crystal & symmetry & case & method & result \\
\hline
monoclinic AsSe (arsenic monoselenide) & P2$_{1}$/c & - & r2SCAN+rVV10 & volume per atom 27.3 Å^3/atom \\
rhombohedral PbCO$_{3}$ (lead carbonate) & R3m & - & rev-vdW-DF2 & magnetic moment 0.00 μB per atom \\
YBO3 & Cmcm & temperature: 300 & Boltzmann equation in PET-MAD, on a structure that the potential relaxed and DFT didn't & direction-averaged lattice thermal conductivity at 300 K from the phonon BTE with a machine-learning interatomic potential 6.56 W m⁻¹ K⁻¹; BTE-calculated κ$_{latt}$ in the direction of easiest heat flow at 300 K (ML interatomic potential) 7.38 W m⁻¹ K⁻¹; phonon thermal conductivity κ$_{ph}$ in the direction where it is lowest, from the Boltzmann equation with an ML potential at 300 K 5.79 W m⁻¹ K⁻¹; ratio of largest to smallest principal lattice thermal conductivity at 300 K from the phonon Boltzmann equation with a machine-learnt potential 1.27; MLIP-BTE average κ$_{lat}$ at 300 K with no isotope scattering 6.58 W m⁻¹ K⁻¹; mean relative phonon linewidth at 300 K (BTE, machine-learning potential) 1.70 % \\
trigonal HgO$_{8}$Tc$_{2}$ & P$\bar{3}$ & - & G₀W₀@r2SCAN & calculated minimum direct gap minus fundamental gap from G0W0, excluding exciton binding 0.12 eV \\
cubic CuLiO$_{2}$ & Fd$\bar{3}$m & - & r2SCAN+U & E$_{f}$ -1.25 eV per atom \\
monoclinic BiO$_{2}$Tl & Cm & - & hybrid DFT (HSE06) & calculated direct gap E$_{g}$^dir 1.08 eV \\
orthorhombic HfN$_{2}$Zn & Pmc2$_{1}$ & - & DFT-PBEsol & maximum longitudinal piezoelectric constant e$_{33}$ 1.77 C m⁻²; maximum longitudinal piezoelectric strain coefficient 29.4 pC/N; highest longitudinal piezoelectric g constant 160.3 mV m/N; max. piezoelectric shear coefficient d$_{shear}$ 35.7 pC/N; hydrostatic piezoelectric charge coefficient 6.4 pC/N; highest piezoelectric coupling k² for thickness-longitudinal vibration 13.8 % \\
RbBaSb & P63/mmc & - & hybrid DFT (HSE06) & calculated direct gap E$_{g}$^dir 1.09 eV; calculated band gap with SOC 0.86 eV \\
Re3C & R-3c & (10-17) surface & DFT (r2SCAN) & surface formation energy 2.85 J/m² \\
orthorhombic HgRbTe$_{3}$Y & Cmcm & temperature: 300 & Boltzmann equation in PET-MAD, on a structure that the potential relaxed and DFT didn't & direction-averaged lattice thermal conductivity at 300 K from the phonon BTE with a machine-learning interatomic potential 0.61 W m⁻¹ K⁻¹; BTE-calculated κ$_{latt}$ in the direction of easiest heat flow at 300 K (ML interatomic potential) 0.90 W m⁻¹ K⁻¹; phonon thermal conductivity κ$_{ph}$ in the direction where it is lowest, from the Boltzmann equation with an ML potential at 300 K 0.26 W m⁻¹ K⁻¹; ratio of largest to smallest principal lattice thermal conductivity at 300 K from the phonon Boltzmann equation with a machine-learnt potential 3.45; MLIP-BTE average κ$_{lat}$ at 300 K with no isotope scattering 0.61 W m⁻¹ K⁻¹; mean relative phonon linewidth at 300 K (BTE, machine-learning potential) 4.85 % \\
SrHgSiS4 & Pnn2 & - & r2SCAN, of the electrons alone, at long wavelengths & n$_{max}$ − n$_{min}$ 0.269; index of refraction (n) 2.298 \\
rhombohedral N$_{2}$Zr$_{3}$ & R$\bar{3}$c & (11$\bar{2}$3) surface & DFT (r2SCAN) & surface formation energy 1.95 J/m² \\
Cs3Rb6Tl3Re12Te29Se & R3 & - & r2SCAN+rVV10 & ρ$_{calc}$ 6.44 g cm⁻³; energy relative to the most stable decomposition products 24 meV atom⁻¹; cohesive energy per atom 3.92 eV per atom \\
AcCdPO & R-3m & - & DFT (r2SCAN) & phonon thermal conductivity κ$_{ph}$ in the direction where it is highest, from the Boltzmann equation with r2SCAN at 300 K 6.92 W m⁻¹ K⁻¹ \\
orthorhombic F$_{3}$MgNbO$_{2}$Zn & Pmn2$_{1}$ & temperature: 300 & DFT (r2SCAN) & lattice contribution to the c-axis thermal conductivity at 300 K from Boltzmann transport theory at the r2SCAN level 8.04 W m⁻¹ K⁻¹ \\
Li2BC & R3m & spin-orbit: if heavy & DFT (r2SCAN) & ρ$_{ph}$(300 K) along the best-conducting direction (r2SCAN, SOC-corrected where applicable) 5.14 micro-ohm cm; resistivity anisotropy ρ$_{max}$/ρ$_{min}$ (r2SCAN, with any spin-orbit correction) 5.21; phonon-limited resistivity at 77 K from the Ziman formula (r2SCAN, including any spin-orbit correction) 0.22 micro-ohm cm; temperature coefficient of the phonon-limited resistivity at 300 K (r2SCAN, with any spin-orbit correction) 0.527 % per K; Drude relaxation time at 300 K (r2SCAN, with any spin-orbit correction) 25.2 fs; unscreened plasma frequency (r2SCAN, spin-orbit corrected where applicable) 5.25 eV \\
orthorhombic AuGaMg & Pnma & (210) surface & DFT (r2SCAN) & workfunction 4.15 eV \\
tetragonal BaN$_{6}$Ti$_{5}$ & P4/nmm & - & DFT (r2SCAN) & ρ$_{calc}$ 5.35 g cm⁻³; energy relative to the most stable decomposition products 78 meV atom⁻¹; cohesive energy per atom 6.24 eV per atom; DOS at the Fermi level 0.22 per eV per atom \\
SrAgAl3 & I4mm & - & DFT (r2SCAN) & ρ$_{calc}$ 4.21 g cm⁻³; energy relative to the most stable decomposition products -4 meV atom⁻¹; cohesive energy per atom 3.39 eV per atom; DOS at the Fermi level 0.34 per eV per atom \\
orthorhombic GeSn$_{2}$Te$_{3}$ & Pnma & - & Boltzmann equation in r2SCAN+rVV10 & fraction of the phonon thermal conductivity carried by interband tunneling at 300 K (r2SCAN BTE) 11.85 %; max-to-min anisotropy ratio of the phonon thermal conductivity at 300 K from r²SCAN BTE calculations 2.75; smallest principal value of the lattice thermal conductivity tensor at 300 K from the Boltzmann transport equation with r²SCAN 0.58 W m⁻¹ K⁻¹; average frequency-normalised phonon linewidth at 300 K (Boltzmann transport, r2SCAN) 1.67 %; average lattice thermal conductivity at 300 K from the Boltzmann transport equation with r2SCAN 1.04 W m⁻¹ K⁻¹ \\
HgZn3Sb8 & P21 & (103) surface & r2SCAN+rVV10 & surface formation energy 0.54 J/m² \\
rhombohedral LiBO$_{2}$ (lithium metaborate) & R$\bar{3}$m & gap: HSE06, wavelength: 589, thickness: 500 & DFT (r2SCAN) & calculated E$_{P}$ at the smallest direct gap 0.00 eV \\
Rh2MnGa & Fm-3m & - & DFT (r2SCAN) & ρ$_{calc}$ 10.03 g cm⁻³; energy relative to the most stable decomposition products -35 meV atom⁻¹; DOS at the Fermi level 0.32 per eV per atom \\
rhombohedral AgAl$_{4}$ & R$\bar{3}$m & - & G₀W₀@r2SCAN & inelastic lifetime τ of 2 eV electrons in the G0W0 approximation 12.6 fs; electron IMFP at 2 eV (G0W0) 15.7 nm; electron IMFP at 5 eV (G0W0) 3.7 nm; τ$_{h}$ at 2 eV (G₀W₀) 11.1 fs; G0W0 hole inelastic mean free path at 2 eV 11.5 nm \\
triclinic B$_{6}$O$_{18}$SiSr$_{3}$Ti$_{2}$ & P$\bar{1}$ & - & HSE06, on the structure from r2SCAN, of the electrons alone, at long wavelengths & birefringence at the HSE06 level 0.156; refractive index n (HSE06) 1.807 \\
orthorhombic AsGe$_{5}$In$_{5}$P$_{4}$Si$_{5}$ & Pmn2$_{1}$ & - & r2SCAN+rVV10 & shear modulus 45 GPa; tensile modulus 113 GPa \\
rhombohedral Mg$_{7}$Mn$_{3}$O$_{13}$V$_{3}$ & R3 & temperature: 300 & Boltzmann equation in PET-OMat, on a structure that the potential relaxed and DFT didn't & mean relative phonon linewidth at 300 K (BTE, machine-learning potential) 1.51 %; four-phonon scattering fraction for heat-carrying phonons at 300 K (BTE, MLIP) 4.3 %; phonon mean-free-path at a normalised accumulated thermal conductivity of 0.5 at 300 K (Peierls–Boltzmann equation, ML interatomic potential) 43.2 nm \\
orthorhombic Al$_{2}$InSb$_{3}$ & Imm2 & carriers: electrons & full matrix elements in PBEsol, on HSE06's bands & μ$_{e}$ from full e–ph matrix elements 710 cm²/Vs \\
VBO4 & P3121 & element: V & PBEsol, harmonic & PBEsol rms displacement of V along one axis at 298 K 0.083 Å \\
orthorhombic Hf$_{2}$InO$_{8}$Sb & Immm & temperature: 300 & Boltzmann equation in PET-MAD, on a structure that the potential relaxed and DFT didn't & direction-averaged lattice thermal conductivity at 300 K from the phonon BTE with a machine-learning interatomic potential 21.38 W m⁻¹ K⁻¹; BTE-calculated κ$_{latt}$ in the direction of easiest heat flow at 300 K (ML interatomic potential) 28.39 W m⁻¹ K⁻¹; phonon thermal conductivity κ$_{ph}$ in the direction where it is lowest, from the Boltzmann equation with an ML potential at 300 K 17.84 W m⁻¹ K⁻¹; ratio of largest to smallest principal lattice thermal conductivity at 300 K from the phonon Boltzmann equation with a machine-learnt potential 1.59; MLIP-BTE average κ$_{lat}$ at 300 K with no isotope scattering 21.51 W m⁻¹ K⁻¹; mean relative phonon linewidth at 300 K (BTE, machine-learning potential) 1.14 % \\
BaLaLuTiO6 & Pc & gap: G0W0 & r2SCAN with the gap of G₀W₀@r2SCAN, with independent particles & largest principal static electronic refractive index n(0) 2.08; Wemple–DiDomenico oscillator energy 9.5 eV \\
rhombohedral BiSb$_{4}$Sn$_{2}$ & R$\bar{3}$m & - & DFT (r2SCAN) & magnetic moment 0.00 μB per atom \\